First-principles data

* BaZnZr₂N₄ (Cmcm), negative charge carriers (e⁻): HSE06 + SOC S (300 K, doping 1e+18 cm⁻³) -414 μV/K, S (300 K, doping 1e+19 cm⁻³) -223 μV/K, S (300 K, doping 1e+20 cm⁻³) -75 μV/K
* CdZnSeS (P3m1): r²SCAN + SOC S (undoped, τ ∝ 1/DOS, 900 K) -908 μV/K
* ScIn(BO₃)₂ (R-3), at 300 K: DFT-r2SCAN frequency at 50% cumulative lattice thermal conductivity for 100 nm grains 114 cm⁻¹, frequency at 90% cumulative lattice thermal conductivity for 100 nm grains 261 cm⁻¹
* Bi₂Se₃ (dibismuth triselenide) (P2₁/m), holes: HSE06 + SOC S (300 K, doping 1e+18 cm⁻³) 611 μV/K, S (300 K, doping 1e+19 cm⁻³) 413 μV/K, S (300 K, doping 1e+20 cm⁻³) 218 μV/K, S (300 K, doping 1e+21 cm⁻³) 52 μV/K